Calculated properties

## beta-Si3N4 (P63/m), interstitial Li, charge +1, no free-carrier scattering, 1e20 defects/cm³
HSE06 (partly with r2SCAN force constants) + T-matrix and Boltzmann transport results
remark: the same calculation in r2SCAN missed its lab check on dopants that give free carriers; the defect's scattering is probably a little low; this method makes the pure crystal's conductivity far too high; rough, as an atom is too loosely held to be harmonic
mean phonon-defect scattering rate from the force-constant change alone (2 THz): 0.096 ns⁻¹
mean phonon-defect scattering rate from the force-constant change alone (3 THz): 0.72 ns⁻¹
mean phonon-defect scattering rate from the force-constant change alone (4 THz): 1.3 ns⁻¹
mean phonon-defect scattering rate from the force-constant change alone (6 THz): 12 ns⁻¹
mean phonon-defect scattering rate from the force-constant change alone (8 THz): 36 ns⁻¹
mean phonon-defect scattering rate from the force-constant change alone (12 THz): 28 ns⁻¹

## IGZO (ZnInGaO4) (R3m, rhombohedral), substitutional Co impurity at the In site (Co_{In}), ordered model, neutral, 1e20 defects/cm³
r2SCAN + T-matrix and Boltzmann transport results
remark: this method missed its lab check; the real, disordered material conducts heat much less well
mean phonon-defect scattering rate from the force-constant change alone (0.5 THz): 0.0048 ns⁻¹
mean phonon-defect scattering rate from the force-constant change alone (1 THz): 0.076 ns⁻¹
mean phonon-defect scattering rate from the force-constant change alone (1.5 THz): 0.41 ns⁻¹
mean phonon-defect scattering rate from the force-constant change alone (2 THz): 1.3 ns⁻¹
mean phonon-defect scattering rate from the force-constant change alone (3 THz): 27 ns⁻¹
mean phonon-defect scattering rate from the force-constant change alone (4 THz): 33 ns⁻¹

## β-carborundum, substitutional Zr impurity at the Si site (Zr_{Si}), neutral, 1e20 defects/cm³
r2SCAN + T-matrix and Boltzmann transport results
remark: this method missed its lab check
mean phonon-defect scattering rate from the force-constant change alone (2 THz): 0.25 ns⁻¹
mean phonon-defect scattering rate from the force-constant change alone (3 THz): 1.4 ns⁻¹
mean phonon-defect scattering rate from the force-constant change alone (4 THz): 5.7 ns⁻¹
mean phonon-defect scattering rate from the force-constant change alone (6 THz): 74 ns⁻¹
mean phonon-defect scattering rate from the force-constant change alone (8 THz): 150 ns⁻¹
mean phonon-defect scattering rate from the force-constant change alone (12 THz): 32 ns⁻¹

## gallium(III) arsenide (GaAs), substitutional Y impurity at the Ga site (Y_{Ga}), neutral, 1e20 defects/cm³
r2SCAN + T-matrix and Boltzmann transport results
remark: this method missed its lab check
mean phonon-defect scattering rate from the force-constant change alone (0.5 THz): 0.16 ns⁻¹
mean phonon-defect scattering rate from the force-constant change alone (1 THz): 4.4 ns⁻¹
mean phonon-defect scattering rate from the force-constant change alone (1.5 THz): 160 ns⁻¹
mean phonon-defect scattering rate from the force-constant change alone (2 THz): 110 ns⁻¹
mean phonon-defect scattering rate from the force-constant change alone (3 THz): 47 ns⁻¹
mean phonon-defect scattering rate from the force-constant change alone (4 THz): 4.0 ns⁻¹

## zinc-blende boron nitride, H interstitial (H_{i}), charge -1, no free-carrier scattering, 1e20 defects/cm³
r2SCAN + T-matrix and Boltzmann transport results
remark: this method missed its lab check on dopants that give free carriers; the defect's scattering is probably a little low
mean phonon-defect scattering rate from the force-constant change alone (3 THz): 0.17 ns⁻¹
mean phonon-defect scattering rate from the force-constant change alone (4 THz): 0.61 ns⁻¹
mean phonon-defect scattering rate from the force-constant change alone (6 THz): 4.3 ns⁻¹
mean phonon-defect scattering rate from the force-constant change alone (8 THz): 25 ns⁻¹
mean phonon-defect scattering rate from the force-constant change alone (12 THz): 210 ns⁻¹
mean phonon-defect scattering rate from the force-constant change alone (16 THz): 100 ns⁻¹

## diamond (carbon), substitutional Ce (Ce_{C}), neutral, 1e20 defects/cm³
PBEsol (partly with r2SCAN force constants) + T-matrix and Boltzmann transport results
remark: the same calculation in r2SCAN missed its lab check; from a small supercell, whose images affect the defect strongly
mean phonon-defect scattering rate from the force-constant change alone (4 THz): 4.8 ns⁻¹
mean phonon-defect scattering rate from the force-constant change alone (6 THz): 49 ns⁻¹
mean phonon-defect scattering rate from the force-constant change alone (8 THz): 560 ns⁻¹
mean phonon-defect scattering rate from the force-constant change alone (12 THz): 160 ns⁻¹
mean phonon-defect scattering rate from the force-constant change alone (16 THz): 160 ns⁻¹
mean phonon-defect scattering rate from the force-constant change alone (24 THz): 130 ns⁻¹

## cubic boron monoarsenide, substitutional Sb impurity at the B site (Sb_{B}), charge +2, no free-carrier scattering, 1e20 defects/cm³
PBEsol (partly with r2SCAN force constants) + T-matrix and Boltzmann transport results
remark: the same calculation in r2SCAN missed its lab check on dopants that give free carriers; from a small supercell, whose images affect the defect strongly
mean phonon-defect scattering rate from the force-constant change alone (1.5 THz): 0.19 ns⁻¹
mean phonon-defect scattering rate from the force-constant change alone (2 THz): 0.73 ns⁻¹
mean phonon-defect scattering rate from the force-constant change alone (3 THz): 8.3 ns⁻¹
mean phonon-defect scattering rate from the force-constant change alone (4 THz): 100 ns⁻¹
mean phonon-defect scattering rate from the force-constant change alone (6 THz): 46 ns⁻¹
mean phonon-defect scattering rate from the force-constant change alone (8 THz): 26 ns⁻¹

## m-hafnium dioxide, substitutional Sc impurity at the Hf site (Sc_{Hf}), charge -1, no free-carrier scattering, 1e20 defects/cm³
r2SCAN + T-matrix and Boltzmann transport results
remark: this method missed its lab check on dopants that give free carriers; the defect's scattering is probably a little low; the host's anharmonic force constants fit less well than usual
mean phonon-defect scattering rate from the force-constant change alone (1.5 THz): 0.29 ns⁻¹
mean phonon-defect scattering rate from the force-constant change alone (2 THz): 1.1 ns⁻¹
mean phonon-defect scattering rate from the force-constant change alone (3 THz): 9.0 ns⁻¹
mean phonon-defect scattering rate from the force-constant change alone (4 THz): 18 ns⁻¹
mean phonon-defect scattering rate from the force-constant change alone (6 THz): 29 ns⁻¹
mean phonon-defect scattering rate from the force-constant change alone (8 THz): 19 ns⁻¹

## aluminium nitride (AlN), substitutional Mn impurity at the Al site (Mn_{Al}), charge +2, 2 unpaired electrons, no free-carrier scattering, 1e20 defects/cm³
HSE06 (partly with r2SCAN force constants) + T-matrix and Boltzmann transport results
remark: the same calculation in r2SCAN missed its lab check on dopants that give free carriers; the defect's scattering is probably a little low; leaves out scattering by the defect's spin or reorientation
mean phonon-defect scattering rate from the force-constant change alone (2 THz): 0.12 ns⁻¹
mean phonon-defect scattering rate from the force-constant change alone (3 THz): 0.62 ns⁻¹
mean phonon-defect scattering rate from the force-constant change alone (4 THz): 1.9 ns⁻¹
mean phonon-defect scattering rate from the force-constant change alone (6 THz): 11 ns⁻¹
mean phonon-defect scattering rate from the force-constant change alone (8 THz): 56 ns⁻¹
mean phonon-defect scattering rate from the force-constant change alone (12 THz): 88 ns⁻¹

## beta-gallia (C2/m, monoclinic), substitutional B impurity at the Ga site (B_{Ga}), tetrahedral Ga site, neutral, B relaxed off the site, 1e20 defects/cm³
PBEsol (partly with r2SCAN force constants) + T-matrix and Boltzmann transport results
remark: the same calculation in r2SCAN missed its lab check; the longest shear waves are probably too slow
mean phonon-defect scattering rate from the force-constant change alone (1 THz): 0.41 ns⁻¹

## indium(III) phosphide (InP), substitutional H impurity at the P site (H_{P}), neutral, H relaxed off the site, like an interstitial beside a vacancy, 1e20 defects/cm³
PBEsol (partly with r2SCAN force constants) + T-matrix and Boltzmann transport results
remark: the same calculation in r2SCAN missed its lab check
mean phonon-defect scattering rate from the force-constant change alone (0.5 THz): 0.20 ns⁻¹
mean phonon-defect scattering rate from the force-constant change alone (1 THz): 8.4 ns⁻¹
mean phonon-defect scattering rate from the force-constant change alone (1.5 THz): 64 ns⁻¹
mean phonon-defect scattering rate from the force-constant change alone (2 THz): 69 ns⁻¹
mean phonon-defect scattering rate from the force-constant change alone (3 THz): 270 ns⁻¹

## α-Al2O3 (R-3c), Nb on Al's site, charge -1, 3 unpaired electrons, no free-carrier scattering, 1e20 defects/cm³
HSE06 (partly with r2SCAN force constants) + T-matrix and Boltzmann transport results
remark: the same calculation in r2SCAN missed its lab check on dopants that give free carriers; the defect's scattering is probably a little low; leaves out scattering by the defect's spin or reorientation
mean phonon-defect scattering rate from the force-constant change alone (2 THz): 0.82 ns⁻¹
mean phonon-defect scattering rate from the force-constant change alone (3 THz): 4.3 ns⁻¹
mean phonon-defect scattering rate from the force-constant change alone (4 THz): 14 ns⁻¹
mean phonon-defect scattering rate from the force-constant change alone (6 THz): 82 ns⁻¹
mean phonon-defect scattering rate from the force-constant change alone (8 THz): 110 ns⁻¹
mean phonon-defect scattering rate from the force-constant change alone (12 THz): 160 ns⁻¹

## diamond cubic Si (Fd-3m), As on Si's site, charge +1, no free-carrier scattering, 1e20 defects/cm³
r2SCAN + T-matrix and Boltzmann transport results
remark: this method missed its lab check on dopants that give free carriers
mean phonon-defect scattering rate from the force-constant change alone (1 THz): 0.00080 ns⁻¹
mean phonon-defect scattering rate from the force-constant change alone (1.5 THz): 0.0062 ns⁻¹
mean phonon-defect scattering rate from the force-constant change alone (2 THz): 0.028 ns⁻¹
mean phonon-defect scattering rate from the force-constant change alone (3 THz): 0.30 ns⁻¹
mean phonon-defect scattering rate from the force-constant change alone (4 THz): 3.6 ns⁻¹
mean phonon-defect scattering rate from the force-constant change alone (6 THz): 2.5 ns⁻¹

## zinc(II) oxide (ZnO), substitutional Zr impurity at the Zn site (Zr_{Zn}), charge +2, no free-carrier scattering, 1e20 defects/cm³
PBEsol (partly with r2SCAN force constants) + T-matrix and Boltzmann transport results
remark: the same calculation in r2SCAN missed its lab check on dopants that give free carriers; the defect's scattering is probably a little low; the change in the bonds probably reaches beyond the atoms calculated; the longest shear waves are probably too slow
mean phonon-defect scattering rate from the force-constant change alone (0.5 THz): 0.55 ns⁻¹
mean phonon-defect scattering rate from the force-constant change alone (1 THz): 7.1 ns⁻¹

## wurtzite GaN (P63mc), Ir on Ga's site, charge +2, no free-carrier scattering, 1e20 defects/cm³
PBEsol (partly with r2SCAN force constants) + T-matrix and Boltzmann transport results
remark: the same calculation in r2SCAN missed its lab check on dopants that give free carriers; the defect's scattering is probably a little low; from a small supercell, whose images affect the defect strongly
mean phonon-defect scattering rate from the force-constant change alone (1 THz): 0.039 ns⁻¹
mean phonon-defect scattering rate from the force-constant change alone (1.5 THz): 0.24 ns⁻¹
mean phonon-defect scattering rate from the force-constant change alone (2 THz): 0.97 ns⁻¹
mean phonon-defect scattering rate from the force-constant change alone (3 THz): 21 ns⁻¹
mean phonon-defect scattering rate from the force-constant change alone (4 THz): 71 ns⁻¹
mean phonon-defect scattering rate from the force-constant change alone (6 THz): 48 ns⁻¹

## indium(III) arsenide (InAs), substitutional B impurity at the In site (B_{In}), neutral, 1e20 defects/cm³
PBEsol (partly with r2SCAN force constants) + T-matrix and Boltzmann transport results
remark: the same calculation in r2SCAN missed its lab check; the host's gap nearly or wholly closes in this functional
mean phonon-defect scattering rate from the force-constant change alone (0.5 THz): 0.094 ns⁻¹
mean phonon-defect scattering rate from the force-constant change alone (1 THz): 4.1 ns⁻¹
mean phonon-defect scattering rate from the force-constant change alone (1.5 THz): 53 ns⁻¹
mean phonon-defect scattering rate from the force-constant change alone (2 THz): 61 ns⁻¹

## zinc-blende aluminium phosphide, substitutional Cl impurity at the P site (Cl_{P}), charge +2, no free-carrier scattering, 1e20 defects/cm³
PBEsol (partly with r2SCAN force constants) + T-matrix and Boltzmann transport results
remark: the same calculation in r2SCAN missed its lab check on dopants that give free carriers; the defect's scattering is probably a little low
mean phonon-defect scattering rate from the force-constant change alone (1 THz): 0.33 ns⁻¹
mean phonon-defect scattering rate from the force-constant change alone (1.5 THz): 2.2 ns⁻¹
mean phonon-defect scattering rate from the force-constant change alone (2 THz): 12 ns⁻¹
mean phonon-defect scattering rate from the force-constant change alone (3 THz): 100 ns⁻¹
mean phonon-defect scattering rate from the force-constant change alone (4 THz): 43 ns⁻¹
mean phonon-defect scattering rate from the force-constant change alone (6 THz): 48 ns⁻¹

## zinc-blende AlAs (F-43m), Fe on Al's site, neutral, 5 unpaired electrons, 1e20 defects/cm³
r2SCAN + T-matrix and Boltzmann transport results
remark: this method missed its lab check; leaves out scattering by the defect's spin or reorientation
mean phonon-defect scattering rate from the force-constant change alone (0.5 THz): 0.0081 ns⁻¹
mean phonon-defect scattering rate from the force-constant change alone (1 THz): 0.14 ns⁻¹
mean phonon-defect scattering rate from the force-constant change alone (1.5 THz): 0.77 ns⁻¹
mean phonon-defect scattering rate from the force-constant change alone (2 THz): 2.8 ns⁻¹
mean phonon-defect scattering rate from the force-constant change alone (3 THz): 15 ns⁻¹
mean phonon-defect scattering rate from the force-constant change alone (4 THz): 26 ns⁻¹

## c-boron monophosphide, substitutional S impurity at the P site (S_{P}), charge +1, no free-carrier scattering, 1e20 defects/cm³
HSE06 (partly with r2SCAN force constants) + T-matrix and Boltzmann transport results
remark: the same calculation in r2SCAN missed its lab check on dopants that give free carriers
mean phonon-defect scattering rate from the force-constant change alone (1.5 THz): 0.0015 ns⁻¹
mean phonon-defect scattering rate from the force-constant change alone (2 THz): 0.0047 ns⁻¹
mean phonon-defect scattering rate from the force-constant change alone (3 THz): 0.024 ns⁻¹
mean phonon-defect scattering rate from the force-constant change alone (4 THz): 0.076 ns⁻¹
mean phonon-defect scattering rate from the force-constant change alone (6 THz): 0.48 ns⁻¹
mean phonon-defect scattering rate from the force-constant change alone (8 THz): 2.6 ns⁻¹

## zinc-blende ZnSe, B at the Zn position, charge +1, no free-carrier scattering, 1e20 defects/cm³
HSE06 (partly with r2SCAN force constants) + T-matrix and Boltzmann transport results
remark: the same calculation in r2SCAN missed its lab check on dopants that give free carriers; the defect's scattering is probably a little low
mean phonon-defect scattering rate from the force-constant change alone (0.5 THz): 0.023 ns⁻¹
mean phonon-defect scattering rate from the force-constant change alone (1 THz): 0.60 ns⁻¹
mean phonon-defect scattering rate from the force-constant change alone (1.5 THz): 6.8 ns⁻¹
mean phonon-defect scattering rate from the force-constant change alone (2 THz): 31 ns⁻¹
mean phonon-defect scattering rate from the force-constant change alone (3 THz): 70 ns⁻¹

## wurtzite beryllia, substitutional Ga impurity at the Be site (Ga_{Be}), charge +1, no free-carrier scattering, 1e20 defects/cm³
PBEsol (partly with r2SCAN force constants) + T-matrix and Boltzmann transport results
remark: the same calculation in r2SCAN missed its lab check on dopants that give free carriers; the defect's scattering is probably a little low
mean phonon-defect scattering rate from the force-constant change alone (3 THz): 0.22 ns⁻¹
mean phonon-defect scattering rate from the force-constant change alone (4 THz): 0.81 ns⁻¹
mean phonon-defect scattering rate from the force-constant change alone (6 THz): 5.9 ns⁻¹
mean phonon-defect scattering rate from the force-constant change alone (8 THz): 37 ns⁻¹
mean phonon-defect scattering rate from the force-constant change alone (12 THz): 46 ns⁻¹
mean phonon-defect scattering rate from the force-constant change alone (16 THz): 30 ns⁻¹

## zinc-blende Ge0.5Si0.5, substitutional Zn impurity at the Ge site (Zn_{Ge}), ordered model, charge -2, no free-carrier scattering, 1e20 defects/cm³
HSE06 (partly with r2SCAN force constants) + T-matrix and Boltzmann transport results
remark: the same calculation in r2SCAN missed its lab check on dopants that give free carriers; the real, disordered material conducts heat much less well
mean phonon-defect scattering rate from the force-constant change alone (0.5 THz): 0.0064 ns⁻¹
mean phonon-defect scattering rate from the force-constant change alone (1 THz): 0.10 ns⁻¹
mean phonon-defect scattering rate from the force-constant change alone (1.5 THz): 0.60 ns⁻¹
mean phonon-defect scattering rate from the force-constant change alone (2 THz): 3.2 ns⁻¹
mean phonon-defect scattering rate from the force-constant change alone (3 THz): 62 ns⁻¹
mean phonon-defect scattering rate from the force-constant change alone (4 THz): 40 ns⁻¹

## bixbyite In2O3 (Ia-3), Sb on In's site, S6-symmetric In site, charge +2, no free-carrier scattering, 1e20 defects/cm³
r2SCAN + T-matrix and Boltzmann transport results
remark: this method missed its lab check on dopants that give free carriers; the defect's scattering is probably a little low
mean phonon-defect scattering rate from the force-constant change alone (0.5 THz): 0.0060 ns⁻¹
mean phonon-defect scattering rate from the force-constant change alone (1 THz): 0.098 ns⁻¹
mean phonon-defect scattering rate from the force-constant change alone (1.5 THz): 0.53 ns⁻¹
mean phonon-defect scattering rate from the force-constant change alone (2 THz): 1.8 ns⁻¹
mean phonon-defect scattering rate from the force-constant change alone (3 THz): 17 ns⁻¹
mean phonon-defect scattering rate from the force-constant change alone (4 THz): 44 ns⁻¹

## magnesia (MgO), substitutional Ti impurity at the Mg site (Ti_{Mg}), charge +2, no free-carrier scattering, 1e20 defects/cm³
HSE06 (partly with r2SCAN force constants) + T-matrix and Boltzmann transport results
remark: the same calculation in r2SCAN missed its lab check on dopants that give free carriers; the defect's scattering is probably a little low
mean phonon-defect scattering rate from the force-constant change alone (2 THz): 0.12 ns⁻¹
mean phonon-defect scattering rate from the force-constant change alone (3 THz): 0.68 ns⁻¹
mean phonon-defect scattering rate from the force-constant change alone (4 THz): 1.9 ns⁻¹
mean phonon-defect scattering rate from the force-constant change alone (6 THz): 24 ns⁻¹
mean phonon-defect scattering rate from the force-constant change alone (8 THz): 98 ns⁻¹
mean phonon-defect scattering rate from the force-constant change alone (12 THz): 160 ns⁻¹